Simulation summary

- amorphous In-Ga-Zn oxide (In:Ga:Zn = 1:3:2), metal with a share of the trapped electrons at an O vacancy holding one H (charge -1; with two electrons trapped on metals): HSE06 on r2SCAN geometries (remark: such values missed their lab check; a learned potential made the glass; some sites may ionize in a larger cell; some sites aren't minima in HSE06; some sites include a lasting rearrangement of the glass; most sites are probably less stable than at charge +1) ⁷¹Ga nuclear quadrupole coupling constant C_Q (mean absolute value, 22 sites with Ga in that position) 23.8 MHz, min abs(C_Q) of ⁷¹Ga for 22 sites with Ga as that atom 13.3 MHz, greatest absolute value of e²qQ/h (C_Q) for ⁷¹Ga among 22 such sites occupied by gallium 44.9 MHz, 1σ variability of the ⁷¹Ga QCC magnitude (C_Q) among 22 Ga sites 7.4 MHz
- a-GaZnO (Ga:Zn = 1:1), nearest metal to an H on metal at an O vacancy holding one H (charge -1; with two electrons trapped on metals): HSE06 on r2SCAN geometries (remark: such values missed their lab check; a learned potential made the glass; some sites may ionize in a larger cell; some sites include a lasting rearrangement of the glass) ⁷¹Ga nuclear quadrupole coupling constant C_Q (mean absolute value, 11 sites with Ga in that position) 18.5 MHz, min abs(C_Q) of ⁷¹Ga for 11 sites with Ga as that atom 9.2 MHz, greatest absolute value of e²qQ/h (C_Q) for ⁷¹Ga among 11 such sites occupied by gallium 31.1 MHz, 1σ variability of the ⁷¹Ga QCC magnitude (C_Q) among 11 Ga sites 5.8 MHz
- amorphous In-Ga-Zn oxide (In:Ga:Zn = 3:2:1), metal atom (of those within 4 Å) whose 1s level changes most at interstitial H (charge +1): LAK on r2SCAN geometries (remark: such values missed their lab check; a learned potential made the glass; some sites include a lasting rearrangement of the glass) greatest absolute value of e²qQ/h (C_Q) for ⁷¹Ga among 16 such sites occupied by gallium 28.8 MHz, 1σ variability of the ⁷¹Ga QCC magnitude (C_Q) among 16 Ga sites 5.3 MHz, site-averaged size of the nuclear quadrupole coupling constant C_Q of ⁷¹Ga over 12 sites with 4 O neighbors 19.7 MHz, site-averaged size of the nuclear quadrupole coupling constant C_Q of ⁷¹Ga over 4 sites with 5 O neighbors 18.1 MHz